DFT results

| Formula | System | Theory | Remark | Stable charge with the Fermi level at the VBM of β-Ga2O3 [e] | Stable charge with the Fermi level at the CBM of β-Ga2O3 [e] |
|---|---|---|---|---|---|
| oxygen vacancy close to the interface between amorphous Al₂O₃ and (-201) β-Ga₂O₃ | a-Al₂O₃ side, 0.7 Å from interface 2, local coordination 2 Al + 2 Ga | TASK | one site in one model; shallow levels aren't counted; a lower structure may be missing | 2 | 0.00 |